compound	space group	system	theory	remark	result
unfunctionalized (0001) face of hexagonal La2O3	-	C atom (bonded to 3 H and O) of intact adsorbed MeOH, surface concentration Γ = 0.83 nm⁻²	r2SCAN on r2SCAN+rVV10 geometries	at best metastable, as a reacted form is lower	Bader effective charge of carbon in the ground state 0.53 e
pristine Co(0001)	-	band of the symmetric Hf-Cl stretch of Cl bonded to Hf (one mode per cell) at the reacting site after the step HfCl4 → HfCl3* + Cl*, cell area 0.8 nm²	rev-vdW-DF2	such values missed their lab check in r2SCAN+rVV10; the product may have lower forms	vibrational frequency in the harmonic approximation 325 cm⁻¹
N on Si's site with added H near the interface of pseudomorphic Si0.75Ge0.25 on Si(001)	-	distance from interface 1 into the Si0.75Ge0.25: 0.3 Å	HISS	one site in one model; the passivant doesn't stay bonded at the defect; not checked against measurements	energy released on binding a free H atom, with the defect in charge state 0 both before and after 2.70 eV; binding energy relative to an isolated H atom (positive if bound) with the Fermi level at the valence band maximum of Si0.75Ge0.25 2.58 eV; hydrogen binding energy referenced to the isolated atom (Fermi energy at the center of the Si0.75Ge0.25 bandgap, positive if favorable) 2.70 eV; Eb vs. free H atom (EF = Ec of Si0.75Ge0.25, > 0 if bound) 2.36 eV
gas-phase reaction VCl3(NMe2) → VCl3 + NMe2	-	-	a collision-limit estimate on CCSD(T)//PBE0-D3(BJ)	not checked against measurements; the program warned about an electronic state	log10 of an upper bound on the high-pressure rate constant in s⁻¹ at 200 °C -12.8; log10 of an upper bound on the high-pressure rate constant in s⁻¹ at 300 °C -7.2; log10 of an upper bound on the high-pressure rate constant in s⁻¹ at 400 °C -3.3
Nb2N	P-31m	Pd migration by the vacancy mechanism, on Nb's site, paired with a vacancy of Nb	PBEsol on r2SCAN geometries	not checked against measurements	impurity–vacancy binding energy (positive if attractive) 0.29 eV
4H-carborundum	-	O on the C site complexed with N on the C site, hexagonal and quasi-cubic C sites, net spin 1 μB at charge 0 and 0 μB at charge -1, metastable configuration at charge 0	r2SCAN	one charge is never the lowest (negative U); it has rearranged away from the named sites; such energies were too low in their lab check	vertical photoionisation energy for electron release from charge state -1 0.95 eV; vertical luminescence energy for valence-band hole capture, initial defect charge -1 1.66 eV
amorphous In-Ga-Zn-O (In:Ga:Zn = 10:1:1)	-	O atom (bonded to 4 In; 3.42 Å from the defect) at interstitial H (charge -1; as H on metal; nearest metals In at 1.9 Å, In at 2.0 Å, Zn at 2.5 Å, In at 3.0 Å and In at 3.6 Å)	LAK on r2SCAN geometries	such values missed their lab check; a learned potential made the glass; usually not the lowest form at this charge; the sign means little, as η is near 1	nuclear quadrupole coupling constant C_Q of ¹⁷O 2.52 MHz
Na on W's site in amorphous W36Si14N50	-	mean over sites	PBEsol on r2SCAN geometries	not checked against measurements; a learned potential made the glass	substitution energy with bulk Na and bulk W as reference states 0.36 eV